PET-OMat-S (machine-learned potential) predicts that MnNiZnCd5 (Amm2) (remark: doubtful: the cell and its end members may not have kept one structure) has an energy of mixing from MnNiZn6 and MnNiCd6 in the P4/mmm structure of 16.86 meV/atom.